Simulation summary

crystal & space group & system & functional & remark & result \\
\hline
iPrOH adsorbed on hydroxylated monoclinic HfO2(-111), with 2.3 terminal OH, 2.3 bridging OH and 2.3 H2O per nm² & - & molecularly adsorbed at 0.76 per nm² & r2SCAN+rVV10 & - & distortion energy of the surface on adsorption 0.22 eV; molecular deformation energy on adsorption 0.06 eV; adsorbate-surface interaction energy relative to the deformed fragments -1.58 eV; nonlocal dispersion component of E$_{ads}$ -0.33 eV \\
interstitial hydrogen near the interfaces of SiO$_2$ with the two polar faces of Al$_{0.25}$Ga$_{0.75}$N & - & 1.5 Å deep in a-SiO$_2$ beyond interface no. 1 (metal-polar Al$_{0.25}$Ga$_{0.75}$N(0001)), attached to 1 O at charge state +1, to 1 Ga at charge state -1 & DFT-HSE06 & one site in one model; this method missed its lab check; includes rebonding & total mass-weighted displacement, +1/-1 20.1 amu^½ Å \\
adsorbate-free Mo(110) & - & C atom (bonded to 3 H and C; one of 8 alike) of intact adsorbed Ta(NtBu)(NEt2)3, adsorption density 0.65 nm⁻² & RPBE ΔSCF on r2SCAN+rVV10 geometries & not checked against measurements; the hole is probably overscreened in this small cell; a charge-transfer final state, so the main line may lie higher & core-level C 1s binding-energy shift (relative to C bonded to 3 H and C in gaseous Ta(NtBu)(NEt2)3, a weighted mean over 9 such atoms, after adding the adsorbate-free surface's work function) -0.05 eV \\
hexagonal La$_2$O$_3$ & P-3m1, no. 164 & vacancy–Si complex (V$_{La}$–Si$_{La}$), charge -1, spin 1/2, about C1 symmetry, nucleus: La with 7 O at 2.35 to 2.99 Å, 4.15 Å from the atom with the most spin & r2SCAN on HSE06 geometries & this charge is never the stable one; the isotropic part lacks core polarization & isotropic part of the ¹³⁹La hyperfine tensor 2.65 MHz; b(¹³⁹La) (A∥ = a$_{iso}$ + 2b) 3.39 MHz \\
TiN(111), with a full layer of O in the places of the next N & - & band of the symmetric Ti-O stretch of O bonded to three Ti (the higher in wavenumber of 2 such; one mode per cell), supercell cross-section 0.9 nm² & rev-vdW-DF2 & an idealized termination & average length of the stretching bonds 1.963 angstrom \\
loss of one H atom from adsorbed (CH3)2NNH2 to the Ir(111) surface, leaving CH3N(CH2)NH2* and H*, at a NH precoverage of 7.8 per nm² & - & slab area 1.03 × 10⁻¹⁴ cm² per cell & harmonic transition-state theory on RPBE//rev-vdW-DF2 & the layer has a lower arrangement that the search missed; may be too fast, as any rise to the separated fragments isn't counted & log₁₀ of the forward rate constant k$_f$ (s⁻¹) at 200 °C -6.3; log₁₀ of the forward rate constant k$_f$ (s⁻¹) at 300 °C -3.0; log₁₀ of the forward rate constant k$_f$ (s⁻¹) at 400 °C -0.6; log10 of the reactive uptake coefficient at 300 °C, excluding site blocking by the layer -19.3 \\
gaseous GeH2(iPr) & - & name: dihydrido(isopropyl)germanium & G0W0@ωB97X-D3(BJ)//ωB97X-D3(BJ) & not checked against measurements & binding energy of occupied level 7, counted from the highest, with levels of like energy grouped 13.9 eV; binding energy of occupied level 8, counted from the highest, with levels of like energy grouped 14.4 eV; binding energy of occupied level 9, counted from the highest, with levels of like energy grouped 14.9 eV; binding energy of occupied level 10, counted from the highest, with levels of like energy grouped 15.7 eV; binding energy of occupied level 11, counted from the highest, with levels of like energy grouped 16.9 eV; binding energy of occupied level 12, counted from the highest, with levels of like energy grouped 17.5 eV \\
amorphous In-Ga-Zn-O (In:Ga:Zn = 5:1:3) & - & O atom (bonded to 2 In and 2 Zn at 1.98 to 2.35 Å), melt-quench model no. 5, without defects & DFT-r2SCAN & such values missed their lab check; a learned potential made the glass & nuclear quadrupole coupling constant C_Q of ¹⁷O 2.88 MHz; asymmetry η$_Q$ of the quadrupole coupling tensor 0.23 \\